DFT results

formula; symmetry; case; functional; remark; result
B11 AuTi; -; -; PBEsol + Boltzmann transport with electron-phonon scattering; "the same calculation in r2SCAN missed its lab check on Hall coefficients for a constant mean free path; so anisotropic that a polycrystal's value can lie far from the mean"; "ordinary weak-field Hall coefficient at 295 K (negative if electron-like) (field along a) 0.914 ×10⁻¹⁰ m³/C; ordinary weak-field Hall coefficient at 295 K (negative if electron-like) (field along c) 0.962 ×10⁻¹⁰ m³/C; ordinary weak-field Hall coefficient at 295 K (negative if electron-like) (averaged over directions) 0.930 ×10⁻¹⁰ m³/C; phonon-limited Hall mobility at 295 K (from the means over directions) 6.1 cm²/(V s)"
RuTiGe; No. 46; geometry optimized at the r²SCAN level, axis convention c < a < b; r2SCAN + spin-orbit coupling + Boltzmann transport with a constant relaxation time; "the same calculation in r2SCAN missed its lab check on Hall coefficients for a constant mean free path; so anisotropic that a polycrystal's value can lie far from the mean"; "ordinary weak-field Hall coefficient at 295 K (negative if electron-like) (field along a) -6.82 ×10⁻¹⁰ m³/C; ordinary weak-field Hall coefficient at 295 K (negative if electron-like) (field along b) 9.29 ×10⁻¹⁰ m³/C; ordinary weak-field Hall coefficient at 295 K (negative if electron-like) (field along c) -6.60 ×10⁻¹⁰ m³/C; ordinary weak-field Hall coefficient at 295 K (negative if electron-like) (averaged over directions) -1.38 ×10⁻¹⁰ m³/C"
Al₈Cu₄Lu; No. 139; relaxed using the r2SCAN functional; PBEsol + Boltzmann transport with a constant relaxation time; "the same calculation in r2SCAN missed its lab check on Hall coefficients for a constant mean free path; a component's sign depends on the scattering that is assumed"; "ordinary weak-field Hall coefficient at 295 K (negative if electron-like) (field along a) 4.76 ×10⁻¹⁰ m³/C; ordinary weak-field Hall coefficient at 295 K (negative if electron-like) (field along c) 2.78 ×10⁻¹⁰ m³/C; ordinary weak-field Hall coefficient at 295 K (negative if electron-like) (averaged over directions) 4.10 ×10⁻¹⁰ m³/C"
SnPtCa; No. 62; r2SCAN-optimized geometry with lattice parameters b < a < c; LAK + Boltzmann transport with a constant relaxation time; "the same calculation in r2SCAN missed its lab check on Hall coefficients for a constant mean free path; the mean Hall coefficient's sign depends on the scattering that is assumed"; "ordinary weak-field Hall coefficient at 295 K (negative if electron-like) (field along a) 4.32 ×10⁻¹⁰ m³/C; ordinary weak-field Hall coefficient at 295 K (negative if electron-like) (field along b) -2.86 ×10⁻¹⁰ m³/C; ordinary weak-field Hall coefficient at 295 K (negative if electron-like) (field along c) -0.289 ×10⁻¹⁰ m³/C; ordinary weak-field Hall coefficient at 295 K (negative if electron-like) (averaged over directions) 0.389 ×10⁻¹⁰ m³/C"
Pd₂SrGe₂; No. 139; relaxed using the r2SCAN functional; HSE06 + Boltzmann transport with a constant mean free path; the same calculation in r2SCAN missed its lab check; "ordinary weak-field Hall coefficient at 295 K (negative if electron-like) (field along a) 0.210 ×10⁻¹⁰ m³/C; ordinary weak-field Hall coefficient at 295 K (negative if electron-like) (field along c) 0.843 ×10⁻¹⁰ m³/C; ordinary weak-field Hall coefficient at 295 K (negative if electron-like) (averaged over directions) 0.421 ×10⁻¹⁰ m³/C"
LaNi2Sn2; I4/mmm; r2SCAN structure; HSE06 + Boltzmann transport with a constant mean free path; the same calculation in r2SCAN missed its lab check; "ordinary weak-field Hall coefficient at 295 K (negative if electron-like) (field along a) 2.19 ×10⁻¹⁰ m³/C; ordinary weak-field Hall coefficient at 295 K (negative if electron-like) (field along c) -1.16 ×10⁻¹⁰ m³/C; ordinary weak-field Hall coefficient at 295 K (negative if electron-like) (averaged over directions) 1.07 ×10⁻¹⁰ m³/C"
Bi₃In₅; No. 140; relaxed using the r2SCAN functional; HSE06 + Boltzmann transport with a constant relaxation time; "the same calculation in r2SCAN missed its lab check on Hall coefficients for a constant mean free path; without dispersion, so weakly bound layers or chains may lie too far apart; a component's sign depends on the scattering that is assumed; may not be converged"; "ordinary weak-field Hall coefficient at 295 K (negative if electron-like) (field along a) -4.70 ×10⁻¹⁰ m³/C; ordinary weak-field Hall coefficient at 295 K (negative if electron-like) (field along c) -0.152 ×10⁻¹⁰ m³/C; ordinary weak-field Hall coefficient at 295 K (negative if electron-like) (averaged over directions) -3.19 ×10⁻¹⁰ m³/C"
SnLiS₂; No. 166; relaxed using the r2SCAN functional; PBEsol + Boltzmann transport with a constant mean free path; "the same calculation in r2SCAN missed its lab check; the lattice has imaginary phonons at 295 K in one or more functionals; the mean Hall coefficient's sign depends on the scattering that is assumed"; "ordinary weak-field Hall coefficient at 295 K (negative if electron-like) (field along a) 1.39 ×10⁻¹⁰ m³/C; ordinary weak-field Hall coefficient at 295 K (negative if electron-like) (field along c) -3.33 ×10⁻¹⁰ m³/C; ordinary weak-field Hall coefficient at 295 K (negative if electron-like) (averaged over directions) -0.185 ×10⁻¹⁰ m³/C"
Zr₅SiSb₃; No. 193; relaxed using the r2SCAN functional; HSE06 + Boltzmann transport with a constant relaxation time; the same calculation in r2SCAN missed its lab check on Hall coefficients for a constant mean free path; "ordinary weak-field Hall coefficient at 295 K (negative if electron-like) (field along a) -29.4 ×10⁻¹⁰ m³/C; ordinary weak-field Hall coefficient at 295 K (negative if electron-like) (field along c) -15.9 ×10⁻¹⁰ m³/C; ordinary weak-field Hall coefficient at 295 K (negative if electron-like) (averaged over directions) -24.9 ×10⁻¹⁰ m³/C"
orthorhombic Y₃Ge₅; -; at the r2SCAN equilibrium geometry, lattice constants ordered a < c < b; r2SCAN + Boltzmann transport with a constant mean free path; "this method missed its lab check; a component's sign depends on the scattering that is assumed; the bands' parts of the mean Hall coefficient nearly cancel, so unequal scattering could change even its sign; so anisotropic that a polycrystal's value can lie far from the mean"; "ordinary weak-field Hall coefficient at 295 K (negative if electron-like) (field along a) 6.31 ×10⁻¹⁰ m³/C; ordinary weak-field Hall coefficient at 295 K (negative if electron-like) (field along b) 7.32 ×10⁻¹⁰ m³/C; ordinary weak-field Hall coefficient at 295 K (negative if electron-like) (field along c) 2.06 ×10⁻¹⁰ m³/C; ordinary weak-field Hall coefficient at 295 K (negative if electron-like) (averaged over directions) 5.23 ×10⁻¹⁰ m³/C"
HfB12; Fm-3m; r2SCAN structure; LAK + Boltzmann transport with a constant mean free path; the same calculation in r2SCAN missed its lab check; ordinary weak-field Hall coefficient at 295 K (negative if electron-like) -2.28 ×10⁻¹⁰ m³/C
Sn₂Au₂Ba; No. 129; relaxed using the r2SCAN functional; HSE06 + Boltzmann transport with a constant mean free path; "the same calculation in r2SCAN missed its lab check; so anisotropic that a polycrystal's value can lie far from the mean"; "ordinary weak-field Hall coefficient at 295 K (negative if electron-like) (field along a) 3.99 ×10⁻¹⁰ m³/C; ordinary weak-field Hall coefficient at 295 K (negative if electron-like) (field along c) -1.75 ×10⁻¹⁰ m³/C; ordinary weak-field Hall coefficient at 295 K (negative if electron-like) (averaged over directions) 2.08 ×10⁻¹⁰ m³/C"
Cu₅Ca; No. 191; relaxed using the r2SCAN functional; PBEsol + Boltzmann transport with a constant mean free path; the same calculation in r2SCAN missed its lab check; "ordinary weak-field Hall coefficient at 295 K (negative if electron-like) (field along a) -0.739 ×10⁻¹⁰ m³/C; ordinary weak-field Hall coefficient at 295 K (negative if electron-like) (field along c) -2.39 ×10⁻¹⁰ m³/C; ordinary weak-field Hall coefficient at 295 K (negative if electron-like) (averaged over directions) -1.29 ×10⁻¹⁰ m³/C"
ZrNiH3; Cmcm; r2SCAN structure, axes a < c < b; PBEsol + Boltzmann transport with a constant mean free path; "the same calculation in r2SCAN missed its lab check; a component's sign depends on the scattering that is assumed"; "ordinary weak-field Hall coefficient at 295 K (negative if electron-like) (field along a) -0.526 ×10⁻¹⁰ m³/C; ordinary weak-field Hall coefficient at 295 K (negative if electron-like) (field along b) 1.45 ×10⁻¹⁰ m³/C; ordinary weak-field Hall coefficient at 295 K (negative if electron-like) (field along c) 2.13 ×10⁻¹⁰ m³/C; ordinary weak-field Hall coefficient at 295 K (negative if electron-like) (averaged over directions) 1.02 ×10⁻¹⁰ m³/C"
Sc3TlC; Pm-3m; r2SCAN structure; r2SCAN + spin-orbit coupling + Boltzmann transport with a constant relaxation time; "the same calculation in r2SCAN missed its lab check on Hall coefficients for a constant mean free path; its Fermi surface is small, so slight doping could change this greatly"; ordinary weak-field Hall coefficient at 295 K (negative if electron-like) -101 ×10⁻¹⁰ m³/C
Cu₄La₅P₄O₄Cl₂; No. 139; relaxed using the r2SCAN functional; HSE06 + Boltzmann transport with a constant relaxation time; "the same calculation in r2SCAN missed its lab check on Hall coefficients for a constant mean free path; a component's sign depends on the scattering that is assumed; may not be converged; so anisotropic that a polycrystal's value can lie far from the mean; numerically unsure, as it hardly conducts in one direction"; "ordinary weak-field Hall coefficient at 295 K (negative if electron-like) (field along a) 36.5 ×10⁻¹⁰ m³/C; ordinary weak-field Hall coefficient at 295 K (negative if electron-like) (field along c) -3.00 ×10⁻¹⁰ m³/C; ordinary weak-field Hall coefficient at 295 K (negative if electron-like) (averaged over directions) 23.3 ×10⁻¹⁰ m³/C"